- monoclinic Ta-Ni compound TaNi5 (P2/m): EAM (force field) V/N 11.6 Å3/atom
- monoclinic ScSbS3 (C2/m): GW (G0W0@HSE06) calculated E_gap 1.32 eV
- orthorhombic PbSn2S2Se (Cmc2_1): PET-MAD-S 1.6 (machine-learned potential) formation energy from the elements -0.52 eV atom⁻¹
- tetragonal Ta-Pt compound TaPt2(001) (I4/mmm), 12.6 Å film: r2SCAN+SOC vacuum work function 5.38 eV